DFT results

Formula & Symmetry & Functional & DD-r2SCANH minimum direct gap minus fundamental gap [eV] \\
\hline
LuZnPO & R-3m & DD-r2SCANH with spin-orbit coupling & 0.06 \\
LiAg2SbSeS3 & Pmn21 & DD-r2SCANH with spin-orbit coupling & 0.00 \\
Zn2Ga10SiAs2Te13 & P1 & DD-r2SCANH with spin-orbit coupling & 0.05 \\
MgHfF6 & Fm-3m & DD-r2SCANH with spin-orbit coupling & 0.00 \\
RbAgH3 & I4/mmm & DD-r2SCANH with spin-orbit coupling & 0.10 \\
NaSbP2S6 & P21 & DD-r2SCANH with spin-orbit coupling & 0.10 \\
LiTaO2 & R3m & DD-r2SCANH with spin-orbit coupling & 0.00 \\
GaAsO4 & Cmmm & DD-r2SCANH with spin-orbit coupling & 0.00 \\
NbCoSn half-Heusler & - & DD-r2SCANH with spin-orbit coupling & 0.27 \\
alpha-NaVO3 & C2/c & DD-r2SCANH & 0.03 \\
LiYMgWN4 & Pna21 & DD-r2SCANH with spin-orbit coupling & 0.26 \\
CsAsO3 & P21/c & DD-r2SCANH with spin-orbit coupling & 0.08 \\
wurtzite BeTe & - & DD-r2SCANH with spin-orbit coupling & 0.66 \\
MgSnAsP & I212121 & DD-r2SCANH with spin-orbit coupling & 0.00 \\
Rb6SnI8 & R-3 & DD-r2SCANH with spin-orbit coupling & 0.06 \\
Mg2InPSe2 & P3m1 & DD-r2SCANH with spin-orbit coupling & 0.00 \\